[r²SCAN] am-In2O3, O atom (bonded to 4 In; 3.16 Å from the defect) at interstitial H (charge -1; as H on metal; nearest metals In at 1.7 Å, In at 3.1 Å, In at 3.1 Å, In at 3.2 Å and In at 3.5 Å) (remark: such values missed their lab check; a learned potential made the glass; usually not the lowest form at this charge; includes a lasting rearrangement of the glass): ¹⁷O quadrupole coupling constant (C_Q) = -2.27 MHz, quadrupolar asymmetry parameter η_Q = 0.33
[LAK ΔSCF on r2SCAN geometries] amorphous In-Zn oxide (In:Zn = 1:2), In atom (neighbours O at 2.15, 2.18, 2.21, 2.24, 2.28 and 2.28 Å; nearest metal Zn at 3.00 Å), defect-free, quenched sample 5 (remark: not checked against measurements; a learned potential made the glass): In 3d core-level binding energy shift relative to the In average in the defect-free film = 0.02 eV
[LDA + Kubo-Greenwood on PBEsol geometries] FeSi2 [P4/mmm], antisite mixing between the sublattices, chemical long-range order 0.74 (1 ordered, 0 random), started with aligned moments, static atoms, averaged over all directions (remark: not checked against measurements; the true value may be far higher, owing to localization; the host has few or slow carriers, so it may be off severalfold; not fully relaxed): single-spin-channel residual resistivity ρ_0 (spin parallel to the initial magnetisation) = 630 micro-ohm cm, spin-down residual resistivity (spin antiparallel to the initial moments) = 690 micro-ohm cm
[harmonic transition-state theory on r2SCAN+rVV10//rev-vdW-DF2] the reaction Ir(EtCp)(CO)2* → Ir(cyclo[C(CHCH3)CHCHCHCH])(CO)2* + H* on Ir(111) precovered with 5.6 CO per nm², 1.61 nm² cell (remark: the same calculation in rev-vdW-DF2 missed its lab check on clean surfaces' barriers; any barrier to entering the layer is left out; may be too fast, as any rise to the separated fragments isn't counted): log10 of the reactive sticking coefficient at 300 °C, neglecting site blocking by the layer = 0.0
[r²SCAN] single interstitial Ni atom in a-In2O3, net charge +3, mean of the cells (remark: not checked against measurements; a learned potential made the glass; a lower path may be missing): E_m (10 Å, from lowest-energy site) = 2.76 eV
[PBE0-D3(BJ)/SMD//B3LYP-D4] aqueous SiH2(OH)-GeH3 + HF + H3O⁺ reaction (Si–Ge cleavage, SiGe cluster model), 1 M pre-complexed etchant, +3 explicit H2O, associative route (remark: this method missed its lab check): free energy of the pre-reaction complex with respect to the isolated reactants at 25 °C = 23.6 kJ mol⁻¹, free energy of TS1 (Si–F formation with H transfer) relative to the isolated reactants at 25 °C = 70.8 kJ mol⁻¹, Gibbs free energy of the intermediate (adduct) relative to the separated reactants at 25 °C = 68.8 kJ mol⁻¹, free energy at 25 °C of the transition state TS2 for Si–Ge cleavage with 2-fold H transfer relative to the reactants at infinite separation = 89.6 kJ mol⁻¹, Gibbs free energy of the product complex relative to the separated reactants at 25 °C = -71.1 kJ mol⁻¹
[r2SCAN+rVV10 on rev-vdW-DF2 geometries] bare rutile TiO2(110), ordered monolayer of the thiol C6H6S (R-SH → RS* + H*, R = phenyl, H* on a surface anion) (remark: not checked against measurements; sensitive to the slab's thickness; a small difference, which magnifies errors; at one density or more, not every molecule is bonded to the surface; at one density or more, protons moved, so the layer isn't quite the equation's product): incremental reaction energy per added molecule (3.49 → 5.23 nm⁻², negative if exothermic) = -0.6 eV
[rev-vdW-DF2] WSe2 monolayer supported on a polar α-In2Se3-like In2S3 monolayer, 2×2 on √3×√3R30° cells, polar layer strained, change on switching the dipole from away from WSe2 to toward it (remark: not checked against measurements; rough, as the gap is nearly or fully closed): change in electrostatic potential discontinuity (vacuum above the slab minus vacuum below it) = 2.461 V
[PBEsol on rescaled r2SCAN geometries] Ta2N [P-3m1], freestanding 1.24-nm-thick (10-10)-oriented thin film, atomic layers: 14, termination: Ta on both faces, as-cut spacing to next Ta layer: 0.89 Å (remark: not checked against measurements): formation energy per atom relative to the bulk compound at 0 K (chemical potential of excess atoms taken from tantalum metal) = 0.387 eV atom⁻¹, surface energy per nominal area at 0 K (excess atoms referenced to Ta metal) = 2.91 J/m^2
[PBEsol ΔSCF on r2SCAN+rVV10 geometries] fluorinated m-HfO2(-111) slab with 18.3 F atoms per nm² of surface, O atom (bonded to 2 H, and to Hf of the surface; donating an H bond to F) of intact adsorbed H2O, θ = 0.76 nm⁻² (remark: its lab check passed, but had no case like this; the surface is metastable, as it has a lower form; a bond of the surface opens): binding energy E_b of the oxygen 1s level with respect to the vacuum level of the surface without adsorbates (calibrated to one measured line) = 540.71 eV, O 1s chemical shift referenced to the substrate's own O 1s line = 2.88 eV
[r2SCAN with half a core hole] a-In–Ga–Zn–O with cation ratio In:Ga:Zn = 4:1:1, O atom (neighbours In at 2.18 Å (which has 5 O), In at 2.26 Å (5 O), In at 2.31 Å (6 O), In at 2.35 Å (5 O); 2.15 Å from the defect) at an O vacancy (charge +2; the missing O was bonded to 2 In and 1 Zn; nearest metals Zn at 1.9 Å, In at 1.9 Å, In at 2.3 Å, In at 3.1 Å and In at 3.2 Å), 1 eV broadening applied, energy calibrant: measured ZnO peak (remark: such values missed their lab check; a learned potential made the glass): O K-edge absorption onset at a cross section of 0.25 Mb = 530.72 eV, center of gravity of the O K-edge absorption from 528 to 548 eV = 537.91 eV, location of the 1st of 3 maxima in the O K-edge absorption cross-section = 532.5 eV, O K-edge absorption peak energy (2nd of 3 peaks) = 539.6 eV, E_peak (O K-edge absorption, peak 3 of 3) = 544.8 eV
[r2SCAN+rVV10] supported Bi_5 cluster on bare β-phase Si3N4(0001), lowest-energy structure lying parallel to the surface (remark: the surface is metastable, as it has a lower form): closest Bi···Bi contact within the cluster = 3.18 Å, shortest bond length to surface N = 2.21 Å, Σq_Bader over the cluster atoms = 2.20 e, Hirshfeld-partitioned net spin moment on the supported cluster = 0.8 Bohr magnetons, adhesion energy of the cluster to the support, without cluster relaxation energy (positive = attractive) = 13.01 eV
[rev-vdW-DF2] bare RuO2(110), ordered monolayer of the phosphonic acid C18H39O3P (R-PO(OH)2 → RPO3H* + H*, R = octadecyl, H* on a surface anion), 3.4 molecules per nm², 2 per cell (remark: r2SCAN+rVV10's magnetism here may be an artefact; a proton has passed between the heads, so the equation gives their average form; without spin, though the layer may be magnetic): number of gauche torsions along the tails, N_g = 0 per cell, ⟨N_bonds⟩ (molecule–surface) = 1.5 per molecule, mean bond length between adsorbate O and surface Ru = 2.05 Å
[r2SCAN ΔSCF on HSE06 geometries] Si(001)–Si4O5N2 interface, O atom (bonded to 2 Si at 1.61 to 1.67 Å with an angle of 168°; 4.8 Å from the defect's centre; 0.5 Å into the amorphous Si4O5N2 from the interface) at an O vacancy with added H (charge -1; 2.1 Å into the amorphous Si4O5N2 from the interface) in a stack (remark: atoms' shifts narrowly missed their lab check; one small model of the interface): O 1s XPS peak shift toward higher binding energy from the average position inside the amorphous Si4O5N2 before the defect is introduced = -1.25 eV
[rev-vdW-DF2] α-cristobalite SiO2(101) with 4.9 single silanols per nm², band of the Hf-O stretch of OH bonded to Hf (mixed with the motion of the slab's own bonds; Hf-O stretch of O bonded to Hf and Si; 2 modes per cell) at the reacting site after the step O-Hf(C5H5)2Cl* + H2O → O-Hf(C5H5)2(OH)* + HCl (earlier: HfCp2Cl2 binds at O-H and loses Cl as HCl), 1.6 nm² cell (remark: such values missed their lab check in r2SCAN+rVV10; the product may have lower forms; less sure, as it couples to atoms that were held): intensity-weighted mean harmonic frequency = 540 cm-1
[ωB97M-V/SMD//B3LYP-D4 with 12 explicit outer waters plus a DLPNO-CCSD(T) correction found without them] acid ionization [B(C2O4)(OH)(H2O)](aq) ⇌ H⁺(aq) + [B(C2O4)(OH)2]⁻(aq), ligand, in any protonation state: oxalate (remark: the same calculation in ωB97M-V/SMD missed its lab check; the method's mean absolute error on like measurements is 1.9 log units; a species often fell apart among outer waters): acid dissociation exponent at 25 °C = 1.0